Calculated properties

| Formula | Case | Method | Remark | Quadrupole coupling C_Q of ¹⁷O [MHz] |
|---|---|---|---|---|
| amorphous indium gallium zinc oxide with an atomic ratio of In:Ga:Zn = 2:1:3 | O atom (bonded to 2 Ga and 1 Zn; 3.76 Å from the defect) at an O vacancy holding two H (charge 0; as two H on metals; the missing O was bonded to 3 In and 1 Zn; nearest metals In at 2.0 Å, In at 2.1 Å, Zn at 2.5 Å, In at 2.6 Å and Zn at 3.2 Å) | HSE06 on r²SCAN geometries | such values missed their lab check; a learned potential made the glass | 4.42 |